Simulation summary

Task: estimate the HSE06 on r²SCAN geometries result for an O atom (neighbours Ga at 1.90 Å (which has 4 O), Zn at 1.95 Å (5 O), In at 2.07 Å (4 O); 2.65 Å from the defect) at an O vacancy holding one H (charge +1; as H on metal; the missing O was bonded to 4 In; nearest metals In at 2.2 Å, In at 2.3 Å, In at 2.5 Å, In at 2.5 Å and Ga at 3.5 Å) in low-density amorphous InGaZnO₄ (5.53 g/cm³) (remark: such values missed their lab check; a learned potential made the glass).
Answer: ¹⁷O quadrupolar coupling constant C_Q 4.57 MHz and quadrupolar asymmetry 0.47

Q: What does B3LYP-D4/C-PCM with no outer waters give for [Ni(HPO₄)(H₂O)₅](aq) (octahedral, triplet, ligand bound by 1 phosphoryl O, protonated at phosphoryl O; ligand, in any protonation state: phosphate)?
A: The bond length r(O-H) at the H bearing the most positive charge is 0.971 Å, the ZPVE is 397.7 kJ/mol and the CN of Ni is 6.

Q: What does transition-state theory on optB88-vdW//r²SCAN+rVV10 give for 1,3-diisopropylimidazol-2-ylidene adsorbed on OH-terminated amorphous SiO₂ (4.1 OH nm⁻²) (surface cell area 1.45 nm², p = 10 Pa) (remark: not checked against measurements; one patch of a glass that a learned potential made; the slab has a lower form)?
A: The log10 θ_mol,eq (fractional, non-reactive) at 250 °C is 0.0.

Task: estimate the DD-RSH-CAM result for the Ni_Be defect in wurtzite BeO (P6₃mc).
Answer: minimum Ni–O interatomic distance in charge state +2 1.79 Å, displacement of Ni from the lattice site in charge state +2 0.01 Å, minimum Ni–O interatomic distance in charge state +1 1.79 Å, displacement of Ni from the lattice site in charge state +1 0.05 Å, minimum Ni–O interatomic distance in charge state 0 1.88 Å and displacement of Ni from the lattice site in charge state 0 0.09 Å

Q: What does rev-vdW-DF2 give for an ordered monolayer of the thiol C8H18S (R-SH → RS* + H*, R = octyl, H* on a surface anion) on pristine (101̄0) face of AlN (grafting density 3.24 molecules/nm², 1 per simulation cell) (remark: this kind of calculation missed its lab check; such tilts were far too large)?
A: The off-normal tilt of the molecular chains is 52 degrees.

Q: What does DFT-PBEsol give for the (11-21) twin boundary in WC-type TaN (remark: not checked against measurements)?
A: The grain-boundary energy, γGB is 2.506 J/m2.

Q: What does DFT-r2SCAN give for the asymmetric 48.9° grain boundary (1 -4 0)/(-10 -2 7) (Σ51) in bcc Nb (remark: may depend on the cell's size)?
A: The largest interstitial void radius (void center to nearest nucleus) is 2.26 Å.

Q: What does DFT-r2SCAN give for nitrogen incorporated in place of oxygen in an amorphous oxide of In, Ga and Zn in the atomic ratio 4:2:3 (O position with an original first shell of Ga at 1.83 Å, Zn at 2.03 Å and In at 2.18 Å, EC − EF = 0, w.r.t. ½N₂ and ½O₂) (remark: a learned potential made the glass; not checked against measurements, and a related check on crystals missed; a single hole may be bound too weakly; one site in one model)?
A: The formation energy at charge 0 is 4.33 eV.

Task: estimate the r²SCAN+rVV10 result for the reaction Ru(EtCp)2 → C14H17Ru* + H* (by C-H scission; Ru(EtCp)2 = bis(ethylcyclopentadienyl)ruthenium) at a full inhibitor layer of butanoic acid (bound by nPrCOOH → C4H7O2* + ½ H2; 6.3 per nm²), less one molecule per cell, on clean (0001) facet of Ru (supercell area of 1.57 nm²) (remark: an unconfirmed saddle; the inhibitors move aside, over an unknown barrier).
Answer: r‡(C–H) for the reacting atoms 1.61 Å, r‡(H–Ru) for the reacting atoms 1.96 Å and r‡(C–Ru) for the reacting atoms 2.42 Å

Q: What does r²SCAN ΔSCF on r²SCAN+rVV10 geometries give for an N atom (bonded to N, and to Ir of the surface) of intact adsorbed N2 on uncovered (111) face of iridium (0.98 nm⁻² coverage) (remark: not checked against measurements)?
A: The N 1s core-level shift (CLS) in binding energy from N bonded to N in the free N₂ molecule, after addition of the adsorbate-free work function is -3.66 eV, the initial-state term of ΔEB(N 1s) relative to N bonded to N in gaseous N₂ (adsorbate-free work function φ added to the surface EB) is 1.69 eV and the screening contribution to the N 1s binding energy shift vs. N bonded to N in gaseous N₂ (adsorbate-free surface work function added) is -5.35 eV.

Task: estimate the r²SCAN+rVV10 result for the reaction Ru(tmm)(CO)3 → C7H5O3Ru* + H* (by C-H scission; Ru(tmm)(CO)3 = tricarbonyl(trimethylenemethane)ruthenium) at a full inhibitor layer of acetylacetone (enol) (bound by Hacac → C5H7O2* + ½ H2; 2.7 per nm²) on clean (0001) facet of Co (supercell area of 1.47 nm²) (remark: an unconfirmed saddle; the inhibitors move aside, over an unknown barrier).
Answer: Bader net atomic charge of the reacting C at the saddle point -0.45 e and Bader net atomic charge of the reacting H at the saddle point -0.11 e

Task: estimate the DFT-r2SCAN result for fluorine interstitial (F_i) in amorphous In-Ga oxide with In:Ga = 1:5 (defect charge -1, fluoride anion with Ga–F and In–F bonds of 1.95 and 2.30 Å, respectively) (remark: a learned potential made the glass).
Answer: highest harmonic LVM wavenumber of the defect in a rigid host 368 cm^-1 and net atomic charge of that F from Bader analysis -0.81 e